compound & functional & perpendicular height of silicon measured from the outermost atoms of the clean surface [Å] & Si displacement from the ideal lattice site [Å] & minimum Si–Ru interatomic distance [Å] & partial charge on Si from Bader analysis [e] & largest shift in a host atom's position [Å] \\
\hline
Ru(10$\bar{1}$1) with one top-layer Ru atom replaced by Si & rev-vdW-DF2 & -0.04 & 0.06 & 2.57 & 0.23 & 0.06 \\